{"compound": "amorphous Si34Ga20Te30Se16", "method": "r2SCAN with HSE06's shift", "remark": "a learned potential made the glass", "refractive index at a wavelength of 1550 nm": 3.067}
{"compound": "a-Te83Si17", "method": "r2SCAN with HSE06's shift", "remark": "a learned potential made the glass", "refractive index at a wavelength of 1550 nm": 3.930}
{"compound": "a-Se53As33S14", "method": "r2SCAN with HSE06's shift", "remark": "a learned potential made the glass", "refractive index at a wavelength of 1550 nm": 2.726}
{"compound": "a-Se71Sb22Ge7", "method": "r2SCAN with HSE06's shift", "remark": "a learned potential made the glass", "refractive index at a wavelength of 1550 nm": 2.984}
{"compound": "amorphous Ge39Si30Se31", "method": "r2SCAN with HSE06's shift", "remark": "a learned potential made the glass", "refractive index at a wavelength of 1550 nm": 3.894}
{"compound": "a-Ge37S31As26Ga6", "method": "r2SCAN with HSE06's shift", "remark": "a learned potential made the glass", "refractive index at a wavelength of 1550 nm": 3.794}
{"compound": "a-Te74In15Ge6Se5", "method": "r2SCAN with HSE06's shift", "remark": "a learned potential made the glass", "refractive index at a wavelength of 1550 nm": 4.348}
{"compound": "amorphous Si49Ge20Te31", "method": "r2SCAN with HSE06's shift", "remark": "a learned potential made the glass", "refractive index at a wavelength of 1550 nm": 4.012}
{"compound": "a-Te40As33Ge27", "method": "r2SCAN with HSE06's shift", "remark": "a learned potential made the glass", "refractive index at a wavelength of 1550 nm": 4.365}
{"compound": "amorphous Ge37As22S25Se16", "method": "r2SCAN with HSE06's shift", "remark": "a learned potential made the glass", "refractive index at a wavelength of 1550 nm": 3.079}
{"compound": "amorphous As13Ga13Ge5Te69", "method": "r2SCAN with HSE06's shift", "remark": "a learned potential made the glass", "refractive index at a wavelength of 1550 nm": 4.213}
{"compound": "a-Te73As16Ge11", "method": "r2SCAN with HSE06's shift", "remark": "a learned potential made the glass", "refractive index at a wavelength of 1550 nm": 4.570}
{"compound": "a-Ge39Se38Te23", "method": "r2SCAN with HSE06's shift", "remark": "a learned potential made the glass", "refractive index at a wavelength of 1550 nm": 3.306}
{"compound": "amorphous As11Te59Se30", "method": "r2SCAN with HSE06's shift", "remark": "a learned potential made the glass", "refractive index at a wavelength of 1550 nm": 4.506}
{"compound": "a-Se42Te28Ge21As9", "method": "r2SCAN with HSE06's shift", "remark": "a learned potential made the glass", "refractive index at a wavelength of 1550 nm": 3.035}
{"compound": "a-Se48Ge40Sb12", "method": "r2SCAN with HSE06's shift", "remark": "a learned potential made the glass", "refractive index at a wavelength of 1550 nm": 3.666}
{"compound": "a-Te62Se33Ge5", "method": "r2SCAN with HSE06's shift", "remark": "a learned potential made the glass", "refractive index at a wavelength of 1550 nm": 4.231}
{"compound": "a-Te49Se40Sb11", "method": "r2SCAN with HSE06's shift", "remark": "a learned potential made the glass", "refractive index at a wavelength of 1550 nm": 4.225}
{"compound": "amorphous Sb38S62", "method": "r2SCAN with HSE06's shift", "remark": "a learned potential made the glass", "refractive index at a wavelength of 1550 nm": 2.701}
{"compound": "amorphous Sb23Ge22Te55", "method": "r2SCAN with HSE06's shift", "remark": "a learned potential made the glass", "refractive index at a wavelength of 1550 nm": 4.938}
{"compound": "a-Se43Ge32S25", "method": "r2SCAN with HSE06's shift", "remark": "a learned potential made the glass", "refractive index at a wavelength of 1550 nm": 2.274}
{"compound": "a-Se84As16", "method": "r2SCAN with HSE06's shift", "remark": "a learned potential made the glass", "refractive index at a wavelength of 1550 nm": 2.774}
{"compound": "a-S39Se38Ge23", "method": "r2SCAN with HSE06's shift", "remark": "a learned potential made the glass", "refractive index at a wavelength of 1550 nm": 2.200}
{"compound": "a-S40Se33Ge27", "method": "r2SCAN with HSE06's shift", "remark": "a learned potential made the glass", "refractive index at a wavelength of 1550 nm": 2.211}
{"compound": "a-Te40Se34Ge26", "method": "r2SCAN with HSE06's shift", "remark": "a learned potential made the glass", "refractive index at a wavelength of 1550 nm": 3.153}
{"compound": "a-Te30Se27Sb26In17", "method": "r2SCAN with HSE06's shift", "remark": "a learned potential made the glass", "refractive index at a wavelength of 1550 nm": 3.872}
{"compound": "a-Te38Sb34Ge28", "method": "r2SCAN with HSE06's shift", "remark": "a learned potential made the glass", "refractive index at a wavelength of 1550 nm": 5.272}
{"compound": "a-Se52Ge29Si19", "method": "r2SCAN with HSE06's shift", "remark": "a learned potential made the glass", "refractive index at a wavelength of 1550 nm": 2.898}
{"compound": "a-Ge37S30As28Te5", "method": "r2SCAN with HSE06's shift", "remark": "a learned potential made the glass", "refractive index at a wavelength of 1550 nm": 3.612}
{"compound": "a-Ge41Te25S21As13", "method": "r2SCAN with HSE06's shift", "remark": "a learned potential made the glass", "refractive index at a wavelength of 1550 nm": 3.962}
{"compound": "a-Ge50S30Se20", "method": "r2SCAN with HSE06's shift", "remark": "a learned potential made the glass", "refractive index at a wavelength of 1550 nm": 3.241}
{"compound": "a-Ge30As29Te29Se12", "method": "r2SCAN with HSE06's shift", "remark": "a learned potential made the glass", "refractive index at a wavelength of 1550 nm": 4.024}